compound	symmetry	theory	remark	formation energy [eV/atom]
Ba3SnS4 (barium tin sulfide)	Pmm2	AM05	-	-1.82
InGa3P3Sb	Pm	LDA	doubtful: it includes the strain energy of another functional's geometry	-0.21
Zr3N2 (zirconium nitride)	R3m	r2SCAN	doubtful: two programs disagree under PBEsol	-1.52
Si2CN4	Aea2	PBEsol	-	-0.73
ordered Na1.25Li0.75S	Pm	PBEsol	-	-1.14
YMo2B6 (yttrium molybdenum boride)	P6/mmm	OFR2	-	-0.42
BaAl2SnO6 (barium aluminum tin oxide)	R-3	MACE-MPA-0 (machine-learned potential)	-	-2.72
CaNiC2	Amm2	LDA	-	-0.22